Computed values

| Formula | Symmetry | Method | Remark | Energy of mixing ΔE_mix (reference states: La₄BiAs₂Te and La₄BiP₂Te, both in space group P2/m) [meV per atom] |
|---|---|---|---|---|
| La8Bi2As3PTe2 | C2/m | r²SCAN+SOC | doubtful: it includes the strain energy of another functional's geometry | 0.452 |